DFT results

orthorhombic CaPt2In5 [Immm] was studied in r2SCAN, where its mean net atomic charge of Ca from Bader analysis equals 1.47 e, its mean net atomic charge of Pt from Bader analysis equals -1.47 e and its mean net atomic charge of In from Bader analysis equals 0.29 e.

monoclinic Cs2Si2Se5 [C2/c] was studied in r2SCAN+rVV10, where its mean net atomic charge of Cs from Bader analysis equals 0.82 e, its mean net atomic charge of Si from Bader analysis equals 2.24 e and its mean net atomic charge of Se from Bader analysis equals -1.22 e.

monoclinic LiZr2(PO4)3 [P2_1/c] was studied in r2SCAN, where its mean net atomic charge of Li from Bader analysis equals 0.91 e, its mean net atomic charge of Zr from Bader analysis equals 2.82 e, its mean net atomic charge of P from Bader analysis equals 3.91 e and its mean net atomic charge of O from Bader analysis equals -1.52 e.

Within r2SCAN+rVV10, orthorhombic Rb5AsSe4Cl2 [Amm2] is found to have a mean net atomic charge of Rb from Bader analysis of 0.83 e, a mean net atomic charge of As from Bader analysis of 0.71 e, a mean net atomic charge of Se from Bader analysis of -0.78 e and a mean net atomic charge of Cl from Bader analysis of -0.86 e.

cubic Sc2MgRh [Fm-3m] was studied in r2SCAN, where its mean net atomic charge of Sc from Bader analysis equals 1.38 e, its mean net atomic charge of Mg from Bader analysis equals 1.18 e and its mean net atomic charge of Rh from Bader analysis equals -3.94 e.

Within r2SCAN, tetragonal Nb2RhSi2 [P4/mbm] is found to have a mean net atomic charge of Nb from Bader analysis of 1.09 e, a mean net atomic charge of Rh from Bader analysis of -1.06 e and a mean net atomic charge of Si from Bader analysis of -0.56 e.

SrCa3S4 [P4/mmm] was studied in r2SCAN, where its mean net atomic charge of Sr from Bader analysis equals 1.50 e, its mean net atomic charge of Ca from Bader analysis equals 1.53 e and its mean net atomic charge of S from Bader analysis equals -1.52 e.

Mg2HfTaN4 [P2/m] was studied in r2SCAN, where its mean net atomic charge of Mg from Bader analysis equals 1.73 e, its mean net atomic charge of Hf from Bader analysis equals 2.28 e, its mean net atomic charge of Ta from Bader analysis equals 2.33 e and its mean net atomic charge of N from Bader analysis equals -2.02 e.

monoclinic Fe3Ni2Rh2 [C2/m] was studied in r2SCAN, where its mean net atomic charge of Fe from Bader analysis equals 0.42 e, its mean net atomic charge of Ni from Bader analysis equals -0.03 e and its mean net atomic charge of Rh from Bader analysis equals -0.61 e.

Within r2SCAN, ScTi2Nb [P4/mmm] is found to have a mean net atomic charge of Sc from Bader analysis of 1.10 e, a mean net atomic charge of Ti from Bader analysis of 0.08 e and a mean net atomic charge of Nb from Bader analysis of -1.26 e.

Within r2SCAN, LaIrGeSi2 [I4mm] is found to have a mean net atomic charge of La from Bader analysis of 1.58 e, a mean net atomic charge of Ir from Bader analysis of -2.04 e, a mean net atomic charge of Ge from Bader analysis of -0.51 e and a mean net atomic charge of Si from Bader analysis of 0.49 e.

Within r2SCAN, Sr3CuAg [C2/m] is found to have a mean net atomic charge of Sr from Bader analysis of 0.99 e, a mean net atomic charge of Cu from Bader analysis of -1.29 e and a mean net atomic charge of Ag from Bader analysis of -1.70 e.

Pd6AuAl [P4/mmm] was studied in r2SCAN, where its mean net atomic charge of Pd from Bader analysis equals -0.28 e, its mean net atomic charge of Au from Bader analysis equals -0.18 e and its mean net atomic charge of Al from Bader analysis equals 1.83 e.

hexagonal Nd3AgSiSe7 [P6_3] was studied in r2SCAN+rVV10, where its mean net atomic charge of Ag from Bader analysis equals 0.13 e, its mean net atomic charge of Nd from Bader analysis equals 1.89 e, its mean net atomic charge of Si from Bader analysis equals 2.24 e and its mean net atomic charge of Se from Bader analysis equals -1.15 e.

tetragonal HfZr2Pd2 [P4/mbm] was studied in r2SCAN, where its mean net atomic charge of Hf from Bader analysis equals 0.71 e, its mean net atomic charge of Zr from Bader analysis equals 1.43 e and its mean net atomic charge of Pd from Bader analysis equals -1.79 e.

Within r2SCAN+rVV10, orthorhombic C6HCl6N [Pbcm] is found to have a mean net atomic charge of C from Bader analysis of 0.36 e, a mean net atomic charge of H from Bader analysis of 0.14 e, a mean net atomic charge of N from Bader analysis of -1.28 e and a mean net atomic charge of Cl from Bader analysis of -0.17 e.

Within r2SCAN, cubic BaPd4F12 [Im-3m] is found to have a mean net atomic charge of Ba from Bader analysis of 1.74 e, a mean net atomic charge of Pd from Bader analysis of 1.50 e and a mean net atomic charge of F from Bader analysis of -0.64 e.

C6H4CuN4O2 [P21/c] was studied in r2SCAN+rVV10, where its mean net atomic charge of Cu from Bader analysis equals 1.18 e, its mean net atomic charge of C from Bader analysis equals 0.47 e, its mean net atomic charge of O from Bader analysis equals -1.24 e, its mean net atomic charge of N from Bader analysis equals -0.49 e and its mean net atomic charge of H from Bader analysis equals 0.11 e.

Within r2SCAN, orthorhombic KAlO2 is found to have a mean net atomic charge of K from Bader analysis of 0.84 e, a mean net atomic charge of Al from Bader analysis of 2.56 e and a mean net atomic charge of O from Bader analysis of -1.70 e.

Within r2SCAN+rVV10, tetragonal Ca2SnBi4 [I4/mmm] is found to have a mean net atomic charge of Ca from Bader analysis of 1.38 e, a mean net atomic charge of Sn from Bader analysis of -0.25 e and a mean net atomic charge of Bi from Bader analysis of -0.63 e.

Within r2SCAN, monoclinic CuAuSe3S [P2_1/m] is found to have a mean net atomic charge of Cu from Bader analysis of 0.47 e, a mean net atomic charge of Au from Bader analysis of 0.15 e, a mean net atomic charge of Se from Bader analysis of -0.11 e and a mean net atomic charge of S from Bader analysis of -0.31 e.

Within r2SCAN, tetragonal Cr4MnRh15 [P4/mmm] is found to have a mean net atomic charge of Cr from Bader analysis of 1.04 e, a mean net atomic charge of Mn from Bader analysis of 0.93 e and a mean net atomic charge of Rh from Bader analysis of -0.34 e.

Within r2SCAN, CaMg4Pd2 [P42/mnm] is found to have a mean net atomic charge of Ca from Bader analysis of 1.41 e, a mean net atomic charge of Mg from Bader analysis of 1.33 e and a mean net atomic charge of Pd from Bader analysis of -3.36 e.

Within r2SCAN, TiMoGaC [P-6m2] is found to have a mean net atomic charge of Ti from Bader analysis of 1.49 e, a mean net atomic charge of Mo from Bader analysis of 0.86 e, a mean net atomic charge of Ga from Bader analysis of -0.63 e and a mean net atomic charge of C from Bader analysis of -1.73 e.